{"compound": "amorphous InGaZnO₄ with a low mass density of 5.24 g cm⁻³", "system": "O atom (bonded to 3 In and 1 Zn; 2.79 Å from the defect) at interstitial H (charge -1; as a hydroxyl; nearest metals Ga at 2.5 Å, In at 2.6 Å, In at 2.8 Å, In at 2.8 Å and In at 3.1 Å)", "method": "DFT (r2SCAN)", "remark": "not checked against measurements; a learned potential made the glass; metals trap two of the electrons, and in HSE06 such forms are almost never as stable as charge +1; without the cell's charged background, about 0.2 eV higher per unit of positive charge; with the core hole its sign may differ", "initial-state oxygen 1s core-electron binding energy minus its mean value in the film without defects [eV]": -0.03, "initial-state ΔBE(O 1s) vs. the same atom without the defect [eV]": -0.17}